Pb<sub>2</sub>SnTiO<sub>6</sub> in Fm-3m, no. 225 (-2.25% biaxial strain in the (001) plane) was studied in PBEsol, where its hole effective mass (harmonic mean over directions) equals 0.464 m0, its energy relative to the unstrained structure equals 14.37 meV/atom and its mean in-plane stress σ<sub>∥</sub> (positive = tensile) equals -8.263 GPa.

Within PBE+D3(BJ), TiSnS<sub>4</sub> in P-3m1, no. 164 (remark: doubtful: the gap is so narrow that the bands may be inverted) is found to have a hole effective mass (harmonic mean over directions) of 0.679 m0.

B<sub>2</sub>NP in R3m, no. 160 was studied in PBE, where its hole effective mass (harmonic mean over directions) equals 0.308 m0, its G<sub>VRH</sub> equals 186.8 GPa, its Hill-averaged Young's modulus equals 433.4 GPa, its elastic modulus C<sub>11</sub> equals 431.6 GPa and its elastic modulus C<sub>12</sub> equals 95.88 GPa.

Rb<sub>2</sub>Zn<sub>3</sub>N<sub>2</sub>Te in P6/mmm, no. 191 was studied in LDA, where its hole effective mass (harmonic mean over directions) equals 0.579 m0.

YSc<sub>2</sub>In<sub>3</sub>N<sub>6</sub> in C2/m, no. 12 (-0.8% uniaxial strain along [010]) was studied in PBEsol (remark: doubtful: the gap is so narrow that the bands may be inverted), where its hole effective mass (harmonic mean over directions) equals 0.525 m0.

GeSiO4 in I-4 was studied in PBE (remark: doubtful), where its hole effective mass (harmonic mean over directions) equals 5.337 m0.

K<sub>2</sub>ReCl<sub>3</sub>Br<sub>3</sub> in R3m, no. 160 was studied in PBEsol, where its hole effective mass (harmonic mean over directions) equals 1.905 m0 and its max. atomic spin moment m<sub>s</sub> equals 2.324 μ_B.

A 2D form of SnBiSbTe<sub>4</sub> (+3% uniaxial strain in its plane, at right angles to a shortest lattice vector) was studied in LAK, where its hole effective mass (harmonic mean over directions) equals 0.349 m0.

Within PBE, Li<sub>2</sub>TaNbO<sub>6</sub> in R-3, no. 148 (+1.5% uniaxial strain along [0001]) is found to have a hole effective mass (harmonic mean over directions) of 1.905 m0, an energy relative to the unstrained structure of 1.567 meV/atom and a σ (uniaxial, tension positive) of 3.271 GPa.

TiO<sub>2</sub> in Fd-3m, no. 227 was studied in PBE+U (remark: doubtful), where its hole effective mass (harmonic mean over directions) equals 1.441 m0. Experimentally, TiO2 (anatase, I41/amd) has a hole mass of 0.8 m_e.

Within optB88-vdW, ZrCl4 in P2/c (remark: doubtful) is found to have a hole effective mass (harmonic mean over directions) of 1.741 m0.

InSbSe<sub>2</sub>Te in R3m, no. 160 was studied in PBE+D3(BJ) (remark: doubtful: the gap is so narrow that the bands may be inverted), where its hole effective mass (harmonic mean over directions) equals 0.450 m0.